Calculations on a (110) slab of InPt2Sc [No. 225] (film thickness 9.2 Å) with r²SCAN+SOC yield an E_vac − EF of 4.2 eV.